Al–Sc co-doped polar o-phase Hf0.5Zr0.5O2 (Pca2_1) with Al on 3.12% and Sc on 3.12% of cation sites, compensated by vacancies on 1.56% of O sites, zero stress, one Hf15Zr15AlScO63 SQS supercell, best unconstrained minimum-energy path found for switching 32 f.u.
functional: r2SCAN+rVV10
volume per cation at the transition state: 33.54 Å3
computed energy band gap (at the transition state): 4.52 eV

zinc blende AlN co-doped with 16.7% Sr and 16.7% Si on the cation sites, unstressed, disorder represented by a single Al32Sr8Si8N48 quasirandom cell
functional: r2SCAN+rVV10
unit-cell volume per cation site: 23.03 Å3

layered hexagonal (held flat) GaN with Be on 25% of the cation sites and Zr on 25% of the cation sites, stress-free, one quasi-random Ga24Be12Zr12N48 cell
functional: r2SCAN+rVV10
unit-cell volume per cation site: 22.56 Å3
axial ratio c/a: 1.430

wurtzite GaN co-doped with Li (12.5% of cation sites) and Zr (25% of cation sites), zero stress, one Ga30Zr12Li6N48 SQS supercell, best unconstrained minimum-energy path found for switching 48 f.u.
functional: r2SCAN+rVV10
volume per cation at the transition state: 24.85 Å3
axial ratio c/a at the transition state: 1.535
computed energy band gap (at the transition state): 2.02 eV

polar orthorhombic (Pca21) Hf0.5Zr0.5O2 with Be on 3.12% of the cation sites and compensating vacancies on 1.56% of the O sites, (111) film at -2% biaxial strain, one quasi-random Zr16Hf15BeO63 cell, uniform polarization reversal with the polar and spacer layers swapping roles
functional: r2SCAN+rVV10
volume per cation at the transition state: 33.33 Å3
computed energy band gap (at the transition state): 4.45 eV

Al,Nb co-doped antipolar orthorhombic Pbca HfO2 with 6.25% Al and 6.25% Nb on the cation sites, epitaxial constraint: polar phase (001), biaxial strain -2%, orientation of lowest energy for this phase, 1 SQS, Hf28Al2Nb2O64
functional: r2SCAN+rVV10
unit-cell volume per cation site: 32.48 Å3
mean biaxial stress (tension positive): 1.3 GPa

rocksalt-structured ZnO with 8.33% of its cation sites taken by Na and 8.33% by Ga, unstressed, disorder represented by a single Zn40Na4Ga4O48 quasirandom cell
functional: r2SCAN+rVV10
unit-cell volume per cation site: 19.39 Å3

zinc blende AlN with B on 4.17% of the cation sites and Lu on 4.17% of the cation sites, stress-free, one quasi-random Al44B2Lu2N48 cell
functional: r2SCAN+rVV10
unit-cell volume per cation site: 20.81 Å3

polar orthorhombic (Pca21) Hf0.5Zr0.5O2 with Mg on 3.12% of the cation sites and Ta on 6.25% of the cation sites, stress-free, one quasi-random Zr15Hf14Ta2MgO64 cell
functional: r2SCAN+rVV10
unit-cell volume per cation site: 33.28 Å3
mean polar shift of the anions from ideal fluorite positions: 0.283 angstrom

polar orthorhombic (Pca21) HfO2 with Y on 12.5% of the cation sites and compensating vacancies on 3.12% of the O sites, film orientation (001), +2% biaxial strain, single quasi-random Hf28Y4O62 supercell, lowest unconstrained path located for switching 32 formula units
functional: r2SCAN+rVV10
volume per cation at the transition state: 34.87 Å3
computed energy band gap (at the transition state): 4.17 eV

polar orthorhombic (Pca21) Hf0.5Zr0.5O2 with Ba on 3.12% of the cation sites and compensating vacancies on 1.56% of the O sites, film orientation (111), +1% biaxial strain, single quasi-random Zr16Hf15BaO63 supercell, lowest unconstrained path located for switching 32 formula units
functional: r2SCAN+rVV10
remark: the saddle is unconfirmed
volume per cation at the transition state: 33.83 Å3
computed energy band gap (at the transition state): 4.54 eV

wurtzite AlN co-doped with Zn (8.33% of cation sites) and Zr (8.33% of cation sites), film orientation (0001), -3% biaxial strain, single quasi-random Al40Zn4Zr4N48 supercell, lowest unconstrained path located for switching 48 formula units
functional: r2SCAN+rVV10
volume per cation at the transition state: 21.38 Å3
axial ratio c/a at the transition state: 1.707
computed energy band gap (at the transition state): 2.39 eV

non-centrosymmetric orthorhombic Pca21 HfO2 with Se on 1.56% of the anion positions, Hf32O63Se cell relaxed to zero stress, spatially uniform P reversal passing through the tetragonal configuration
functional: r2SCAN+rVV10
remark: the tetragonal structure is no minimum here, so the path may pass by others
volume per cation at the transition state: 33.77 Å3
computed energy band gap (at the transition state): 3.89 eV

tetragonal (P42/nmc) Hf0.5Zr0.5O2 with Ga on 6.25% of the cation sites and P on 6.25% of the cation sites, stress-free, one quasi-random Hf14Zr14Ga2P2O64 cell
functional: r2SCAN+rVV10
remark: the tetragonal cell is distorted, and is tetragonal only on average
unit-cell volume per cation site: 33.24 Å3

polar orthorhombic (Pca21) Hf0.5Zr0.5O2 with Sr on 3.12% of the cation sites and compensating vacancies on 1.56% of the O sites, (001) thin film, in-plane biaxial strain +2%, one Zr16Hf15SrO63 quasirandom supercell, homogeneous ferroelectric switching with the path passing through the tetragonal polymorph
functional: r2SCAN+rVV10
remark: the band's highest image may be no saddle; the tetragonal structure is no minimum here, so the path may pass by others
volume per cation at the transition state: 34.79 Å3
computed energy band gap (at the transition state): 4.22 eV

ZrO2:(Ba,W) in the polar Pca2₁ phase, on 3.12% and 3.12% of cation sites respectively, zero stress, single Zr30BaWO64 SQS cell, homogeneous polarization switching with polar and spacer layers interchanged
functional: r2SCAN+rVV10
volume per cation at the transition state: 34.65 Å3
computed energy band gap (at the transition state): 3.13 eV